Computed values

According to GGA-PBEsol, MnO2Zn in P3m1 (+1.6% uniaxial deformation along [1-100]) (remark: not the ground state) has an average transverse strain of -0.632 %.